* α-quartz SiO₂ (P3₂21), pair made of germanium at the silicon position and carbon at the silicon position, charge +1, spin 1/2, about C1 symmetry, nucleus: Si with 4 O at 1.61 to 1.62 Å, 4.17 Å from the atom with the most spin: HSE06 hybrid DFT (remark: the isotropic part lacks core polarization) isotropic ²⁹Si hyperfine coupling a 1.08 MHz, axial ²⁹Si hyperfine coupling b (A∥ = a + 2b) -0.18 MHz
* beta-Si₃N₄, pair made of an interstitial oxygen atom and a silicon antisite on the nitrogen site, charge 0, spin 1/2, on the N site with 3 Si at a mean 1.74 Å, about C1 symmetry, nucleus: Si with 4 N at 1.71 to 1.74 Å, 3.44 Å from the atom with the most spin: PBEsol on HSE06 geometries (remark: this charge is never the stable one; the isotropic part lacks core polarization) isotropic ²⁹Si hyperfine coupling a -6.42 MHz, axial ²⁹Si hyperfine coupling b (A∥ = a + 2b) -0.41 MHz
* 4H-SiC (P6₃mc), pair made of a vacant carbon site and phosphorus at the silicon position, 4H polytype, charge +2, spin 1/2, on the quasi-cubic site of C and the quasi-cubic site of Si, about C3v symmetry, nucleus: Si with 3 C at 1.85 to 1.86 Å, 3.25 Å from the atom with the most spin, mean of 3 alike: DD-PBE0 on HSE06 geometries (remark: the isotropic part lacks core polarization) isotropic ²⁹Si hyperfine coupling a -41.6 MHz, axial ²⁹Si hyperfine coupling b (A∥ = a + 2b) -7.22 MHz
* diamond cubic Si (Fd-3m), Ag on Si's site next to interstitial H, charge +1, spin 1/2, about C1 symmetry, nucleus: Si with 4 Si at 2.35 to 2.36 Å, 3.75 Å from the atom with the most spin: PBEsol on HSE06 geometries (remark: the isotropic part lacks core polarization) isotropic ²⁹Si hyperfine coupling a -17.0 MHz, axial ²⁹Si hyperfine coupling b (A∥ = a + 2b) -4.50 MHz